Computed values

## O at the Σ5 (310)[001] symmetric tilt grain boundary in bcc W, most stable interstitial site, one solute atom per 0.79 nm²
r²SCAN results
remark: this method missed its lab check
ΔE_seg from a bulk W interstitial site (negative = attractive): -2.74 eV